Task: estimate the r²SCAN result for Cr2Co3Zn [P4/mmm].
Answer: formation energy 0.1 eV/atom

Task: estimate the r²SCAN result for Mg2PtNpO8 [Cmmm].
Answer: formation energy -2.1 eV/atom

Task: estimate the r²SCAN result for Am(OH)3 [P63/m].
Answer: volume 10 Å³/atom

Task: estimate the r2SCAN+rVV10 result for Pb2ThF8 [C2/m].
Answer: volume 15 Å³/atom